At the DFT (PBEsol) level, MgPb3S4 [No. 12] shows a direction-averaged hole mass m_h (harmonic mean) of 0.217 m₀.

At the HSEsol level, CH8N4O4Se [P-1] (on the lattice of CH8N4O4S) shows a calculated band-gap energy of 5.99 eV.

At the DFT-LDA level, LiO2I [No. 63] (remark: doubtful: it relaxed to a cell whose proportions differ from the given one's by over 8%) shows a lowest q = 0 optical phonon frequency ν_opt (minus sign if imaginary) of 69.77 cm^-1.

According to DFT (PBEsol), BaCdSeTe [No. 160] has a direction-averaged hole mass m_h (harmonic mean) of 0.451 m₀.

At the PET-OMAD-S (machine-learned potential) level, BaSiO3 (barium metasilicate) [No. 19] (ε_biax = +1.2% in the (001) plane) shows a cell volume per atom of 16.1 Å^3/atom.

At the DFT (PBEsol) level, BeHg3SeTe3 [No. 38] shows a formation energy from the elements of -0.18 eV/atom.

According to rVV10, Lu2SeO5 [No. 39] has a calculated lowest direct band-gap energy E_dir of 2.668 eV.

According to HISS, VGe2 (vanadium digermanide) [No. 139] has a mean density of states in a window of roughly ±0.2 eV centred on E_F of 0.298 states/eV per atom and an avg. Fermi velocity v_F of 7.142 10⁵ m/s.

According to DFT (r2SCAN), Sr2Cu2Al [No. 166] (ε_biax = -2.4% in the (0001) plane) has an ε_zz (z normal to the (0001) plane) of 0.032 %.

According to SevenNet-l3i5 (machine-learned potential), ordered Hg0.5Zn0.5Se0.5Te0.5 [No. 25] (using the CdZnSeTe cell parameters) has a bulk modulus B_0 of 45 GPa.

At the HLE16 level, ZnSb2O6 (zinc antimonate) [No. 12] shows an average electron effective mass of 0.33 m₀.

According to vdW-DF, Cu8Si [No. 139] (remark: doubtful: it includes the strain energy of another functional's geometry) has a formation energy from the elements of 0.06 eV/atom.